PET-MAD-S 1.6+D3(BJ) (machine-learned potential) run on LaSc2F3At6 in Cm, on the lattice of LaY2F3At6 (remark: doubtful: this method may have relaxed the cell to another structure than the given one) finished: lowest zone-centre optic mode frequency (negative when imaginary) = 36.99 cm⁻¹
r2SCAN meta-GGA run on InB4N5 in Imm2, no. 44, pressure: 3 GPa finished: theoretical direct gap E_g,dir = 2.667 eV
r2SCAN meta-GGA run on ScYLa2O6 in P-6m2, no. 187 finished: cell parameter a = 6.070 Å, c lattice constant = 6.169 Å, ρ = 4.283 g/cm^3, avg. NN distance r_NN = 2.264 Å
DFT (PBEsol) run on CoW2Ti in Imm2, no. 44 finished: ν_H = 0.352, aggregate compressional wave velocity V_P = 4.891 km s⁻¹, shear sound speed (polycrystalline) = 2.337 km s⁻¹, θ_D^el = 322.5 K
DFT (PBEsol) run on AuNaC2 in P-6m2, no. 187 finished: average electronic part of the relative permittivity = 4.184, n_avg (long-wavelength limit, mean over directions) = 2.045, double refraction (n_e − n_o) = 0.970
r2SCAN meta-GGA run on Co2NbZr2 in Immm, no. 71, under biaxial strain of +3.6% in the (001) plane, other dimensions fixed finished: avg. NN distance r_NN = 2.626 Å, shortest Co–X distance (X in the first shell) = 2.455 Å, maximum first-shell bond length around cobalt = 2.609 Å
HSE06 hybrid DFT run on Au2Co4MnMgN2 in I4/mmm, no. 139 finished: electronic density of states near the Fermi level (within about 0.2 eV) = 0.256 states/eV per atom, degree of spin polarisation around E_F = -13.44 %, maximum spin magnetic moment on a single atom = 3.452 μB
HSE06 hybrid DFT run on K2V2Br5Cl in Amm2, on the lattice of Rb2V2Br5Cl finished: lowest zone-centre optic mode frequency (negative when imaginary) = -34.87 cm⁻¹